DFT results

r²SCAN gives Hf6FeCo5 in Immm, orthorhombic a formation energy of -0.37 eV per atom.

r²SCAN gives Hf4Co3Ni in R-3m, rhombohedral a density of states at the Fermi energy of 0.61 per eV per atom.

r2SCAN+rVV10 predicts that Ca2YHfBi4 in P2/m, monoclinic has a color coordinate L* of 66, a CIELAB a* (+ red, − green) of 7, a CIE 1976 b* coordinate of 6 and a metric chroma C*ab of 9.

r²SCAN gives PdIn2Sn2 in I41/amd, tetragonal a volume of 24.6 Å³/atom.

r²SCAN gives Rh2Cu2Zn3 in R-3m a ρλ along the worst axis of 13.2 ×10⁻¹⁶ Ω m².

r2SCAN+rVV10 predicts that Ba3AsN in C2/m has an EFG Vzz (As) of 5.48 ×10²¹ V/m², a (Vxx − Vyy)/Vzz at the As site of 0.70, an abs(CQ) for As of 41.2 MHz and a highest nuclear quadrupole resonance frequency of arsenic of 22.2 MHz.

r²SCAN gives La2Cu7Al12 in P-3, trigonal an average QTAIM charge of La of 1.40 e, an average QTAIM charge of Cu of -2.41 e and an average QTAIM charge of Al of 1.17 e.

r2SCAN+U gives NiPt3O6 in Cmmm, orthorhombic an electron effective mass along c of 0.81 m_e, an electron effective mass me* along the b direction of 1.0 m_e and an electron effective mass along [100] of 1.9 m_e.